Calculations on hydrogen interstitial defect in amorphous In-Ga-Zn oxide of metal composition In:Ga:Zn = 4:2:3 (S4 (168-atom structural model)) with DD-PBE0 + transition-state theory with r²SCAN prefactors (remark: a learned potential made the glass; the activation energy is too high, to judge by measurements) yield a base-10 logarithm of the diffusivity prefactor D0 in cm²/s in the +1 charge state, 100–400 °C of -0.3. Calculations on an O vacancy in amorphous In-Ga oxide (In:Ga = 3:1) (180-atom sample no. 5) with HSE06 + transition-state theory with r²SCAN prefactors (remark: a learned potential made the glass; not checked against measurements; corrected for the glass's own relaxation) yield a base-10 logarithm of the diffusivity prefactor D0 in cm²/s in the +2 charge state, 100–400 °C of -1.4. Calculations on an O vacancy in amorphous In-Zn oxide (In:Zn = 2:1) (168-atom sample no. 3) with r²SCAN + transition-state theory (remark: a learned potential made the glass; not checked against measurements; corrected for the glass's own relaxation; a lower path may be missing) yield a base-10 logarithm of the diffusivity prefactor D0 in cm²/s in the +2 charge state, 100–400 °C of -1.1. With r²SCAN + transition-state theory, we obtain for interstitial H in amorphous In2O3 (180-atom sample no. 5) (remark: a learned potential made the glass; the activation energy is too high, to judge by measurements) a base-10 logarithm of the diffusivity prefactor D0 in cm²/s in the +1 charge state, 100–400 °C of -1.5. Calculations on amorphous indium gallium oxide (In:Ga = 1:2 in atomic ratio) with interstitial hydrogen (S5 (180-atom structural model)) with HSE06 (relaxed in HSE06) + transition-state theory with r²SCAN prefactors (remark: a learned potential made the glass; the activation energy is too high, to judge by measurements) yield a base-10 logarithm of the diffusivity prefactor D0 in cm²/s in the +1 charge state, 100–400 °C of -0.4. Calculations on low-density amorphous InGaZnO4 (mass density 4.75 g/cm³) containing an H_i defect (S2 (168-atom structural model)) with HSE06 (relaxed in HSE06) + transition-state theory with r²SCAN prefactors (remark: a learned potential made the glass; the activation energy is too high, to judge by measurements) yield a base-10 logarithm of the diffusivity prefactor D0 in cm²/s in the +1 charge state, 100–400 °C of -1.5. With DD-PBE0 + transition-state theory with r²SCAN prefactors, we obtain for amorphous gallium zinc oxide (Ga:Zn = 1:1 in atomic ratio) with interstitial hydrogen (S1 (162-atom structural model)) (remark: a learned potential made the glass; the activation energy is too high, to judge by measurements) a base-10 logarithm of the diffusivity prefactor D0 in cm²/s in the +1 charge state, 100–400 °C of -0.5. With HISS + transition-state theory with r²SCAN prefactors, we obtain for interstitial H in amorphous In-Ga-Zn oxide (In:Ga:Zn = 4:1:1) (174-atom sample no. 6) (remark: a learned potential made the glass; the activation energy is too high, to judge by measurements) a base-10 logarithm of the diffusivity prefactor D0 in cm²/s in the +1 charge state, 100–400 °C of 0.6. With HSE06 (relaxed in HSE06) + transition-state theory with r²SCAN prefactors, we obtain for V_O in amorphous In-Ga-Zn-O (In:Ga:Zn = 1:4:1 at. ratio) (S6 (174-atom structural model)) (remark: a learned potential made the glass; not checked against measurements; corrected for the glass's own relaxation) a base-10 logarithm of the diffusivity prefactor D0 in cm²/s in the +2 charge state, 100–400 °C of -1.0. Calculations on amorphous gallium zinc oxide (Ga:Zn = 1:2 in atomic ratio) with interstitial hydrogen (S3 (156-atom structural model)) with r²SCAN + transition-state theory (remark: a learned potential made the glass; the activation energy is too high, to judge by measurements) yield a base-10 logarithm of the diffusivity prefactor D0 in cm²/s in the +1 charge state, 100–400 °C of -1.5. Calculations on amorphous Ga2O3 with an O vacancy (S6 (180-atom structural model)) with HISS + transition-state theory with r²SCAN prefactors (remark: a learned potential made the glass; not checked against measurements; corrected for the glass's own relaxation) yield a base-10 logarithm of the diffusivity prefactor D0 in cm²/s in the +2 charge state, 100–400 °C of -0.7. With r²SCAN + transition-state theory, we obtain for V_O in amorphous In-Ga-Zn-O (In:Ga:Zn = 1:3:2 at. ratio) (S2 (168-atom structural model)) (remark: a learned potential made the glass; not checked against measurements) a base-10 logarithm of the diffusivity prefactor D0 in cm²/s in the +2 charge state, 100–400 °C of -0.6. With DD-PBE0 + transition-state theory with r²SCAN prefactors, we obtain for missing oxygen atom in amorphous In-Zn oxide with an In-to-Zn atomic ratio of 1:5 (S5 (150-atom structural model)) (remark: a learned potential made the glass; not checked against measurements) a base-10 logarithm of the diffusivity prefactor D0 in cm²/s in the +2 charge state, 100–400 °C of -0.3.